Computed values

When a neutral Ta-on-Ir antisite (next to 10 Ir and 2 Ta) in TaIr7 (Fm-3m) (32-atom cell, Ir-rich) is calculated with r²SCAN (remark: doubtful), the formation energy is 1.7 eV.
We ran PBEsol on silicon at the phosphorus position in ferroelectric potassium dihydrogen phosphate (1 out of 4) and found that its net spin moment of the cell is 1 μB and its largest spin moment on one atom is 0.210 μB.
We ran PBEsol on tetragonal Mg2AuSn (P4/mmm, #123) and found that its mean Fermi velocity is 10.84 10⁵ m/s.
We ran rVV10 on monoclinic VSn3SSe7 (Cm, #8) and found that its formation energy is -0.4 eV/atom.
When ZrTi2SnSe8 (P2/m) is calculated with optPBE-vdW, the volume is 25 Å³/atom.
When Bi substituting for Mg (4-fold site) in Mg2SiO4 (Cmc21) (1 in 20) is calculated with PBEsol+U, the net spin moment of the cell is 0.999 μB and the largest spin moment on one atom is 0.162 μB.
We ran PET-OMat-S (machine-learned potential) on the neutral sulfur vacancy in trigonal Ti2S3 (titanium(III) sulfide) (P-31c, #163) (40-site supercell, μ_Ti at the Ti-rich limit) and found that its formation energy is 0.7 eV.
When the orthorhombic Hg3SeTe2(010) surface (Imm2, #44) (6.8-Å-thick slab) is calculated with LDA, the calculated smallest direct gap is 0.718 eV.
We ran r²SCAN on the cubic MnCu2Ga(110) surface (Fm-3m, #225) (8.3-Å-thick slab) and found that its work function is 4.6 eV.
When trigonal CoPbO6At (P312, #149) is calculated with PET-MAD-S 1.6 (machine-learned potential), the shear modulus (Hill average) is 42.09 GPa, the Young's modulus (Hill average) is 108.6 GPa, the elastic constant C11 is 203.1 GPa, the elastic constant C12 is 111.0 GPa, the elastic constant C13 is 50.88 GPa and the elastic constant C33 is 76.61 GPa.
When monoclinic RbZnInAs2 (C2/m, #12) is calculated with PET-OMAD-S (machine-learned potential) (remark: without LO-TO splitting), the highest zone-center phonon frequency is 219 cm-1.
When trigonal Y2Pd6P3 (P31m, #157) is calculated with r²SCAN+D3(BJ)-ATM, the density of states within about 0.4 eV of the Fermi level is 0.408 states/eV per atom.